Calculated properties

* AgCoSe₂ [I-42d]: LDA volume 20.2 A^3/atom
* FrNS₃ [R3m]: HSE06 volume 33.4 A^3/atom
* AgCd₂AlSe₄ [I-42m]: HSE06 volume 26.9 A^3/atom
* Pt₅PdGe₂Si [Amm2]: r2SCAN volume 15.1 A^3/atom